Computed values

[ωB97M-V//PBE0-D3(BJ)] gas-phase reaction CF2CO → CF2 + CO (remark: not checked against measurements): reaction enthalpy at 298 K = 2.5 kJ/mol
[HSE06 hybrid DFT] CuAu-I ordered InGaAs2 (P-4m2), vacancy of In next to interstitial H, an ordered alloy, in its lowest form at each charge (remark: not checked against measurements): change in defect formation energy at -1.5% volumetric strain under hydrostatic deformation, charge state 0 = -145 meV, change in defect formation energy at +1.5% volumetric strain under hydrostatic deformation, charge state 0 = 122 meV, ΔE_form (-2% biaxial strain, (001) plane, q = 0) = -523 meV, change in defect formation energy at -1% strain under uniaxial stress along [100] of the tetragonal cell for charge state 0, most favorable orientation = -212 meV, change in defect formation energy at +1% strain under uniaxial stress along [100] of the tetragonal cell for charge state 0, most favorable orientation = 19 meV